| Crystal | Symmetry | Case | Functional | Result |
|---|---|---|---|---|
| rock salt HfC | Fm-3m, No. 225 | biaxial ε_∥ = +3%, (111) plane | r2SCAN | density of states within about 0.2 eV of the Fermi energy 0.130 states/eV per atom; ΔE vs. the undeformed cell 37.20 meV atom⁻¹; avg. in-plane stress (+ = tension) 15.07 GPa |
| AuZn3 | Pm-3m, No. 221 | in the unit cell of AuNi3 | r²SCAN+SOC | density of states within about 0.2 eV of the Fermi energy 0.178 states/eV per atom |